DFT results

AlGa2PAs2 in No. 119, ε = +3% along [100], all other strain components zero / HSE06 hybrid DFT / computed lowest direct bandgap: 1.879 eV